| compound | symmetry | method | result |
|---|---|---|---|
| aluminum selenide (AlSe) | P6₃mc | hybrid DFT (HSE06) | computed direct band gap 2.95 eV; computed fundamental gap including spin–orbit effects 1.82 eV |
| C₁₀H₈Br₄N₂Pt | Pc | r²SCAN+rVV10 | effective hole mass along the crystallographic c axis 1.7 m0; hole effective mass along the b axis 5.2 m0 |
| sodium copper rhodium chloride (NaCuRhCl₆) | C2/c | r²SCAN+U | n(Cu 3d) per atom summed over filled states 9.3; occupied Cu 3d band center relative to the valence band maximum -3.91 eV; n(Rh 4d) per atom summed over filled states 7.6; occupied Rh 4d band center relative to the valence band maximum -2.15 eV; n(Cl 3p) per atom summed over filled states 5.4; occupied Cl 3p band center relative to the valence band maximum -2.71 eV |
| CsPb₂IF₄ | P4/mmm | DFT (r2SCAN) | computed lowest direct bandgap including spin-orbit interaction 2.45 eV |
| Ru-Mn-Sn compound Ru₂MnSn | Fm3̄m | DFT (r2SCAN) | real permittivity ε′ at 633 nm 6.0; ε″(633 nm) 22 |
| CaMnO3 | Cmcm | r²SCAN+U | hole eff. mass (a direction) 1.7 m0; effective hole mass along the crystallographic c axis 2.2 m0 |
| CeCmZr₂O₇ | Imma | r²SCAN+U | hole eff. mass (a direction) 27 m0 |
| Sr₃Sc₂O₅Te | P4/mmm | DFT (r2SCAN) | second-order elastic constant C11 176 GPa; second-order elastic constant C12 95.7 GPa; second-order elastic constant C13 46.3 GPa; second-order elastic constant C33 113 GPa; second-order elastic constant C44 42.3 GPa; second-order elastic constant C66 80.8 GPa |
| Sr-Pd-Ag-Zn compound Sr₂Pd₃AgZn₄ | P4̄m2 | DFT (r2SCAN) | reflectance at a wavelength of 450 nm 55 %; reflectance at a wavelength of 550 nm 70 %; reflectance at a wavelength of 633 nm 72 %; reflectance at a wavelength of 650 nm 72 % |
| tantalum molybdenum sulfide (TaMoS₄) | Cm | r²SCAN+rVV10 shifted to the HSE06 gap | n(0) 4.90; ion-clamped dielectric constant 24.0; 589 nm refractive index 2.98; birefringence Δn at long wavelengths 2.061; double refraction for 589 nm light 0.737; absorption threshold for vertical transitions at α = 1 μm⁻¹ 0.75 eV |
| Ag₃BS₃ | C2/c | DFT (r2SCAN) | energy above hull (E_hull) 0.0 meV per atom; cohesive energy per atom 3.65 eV/atom; mass per unit volume 5.24 g/cm^3 |
| InAl(BO₃)₂ | R3̄ | r²SCAN+SOC | r2SCAN-calculated gap including spin-orbit effects 4.84 eV |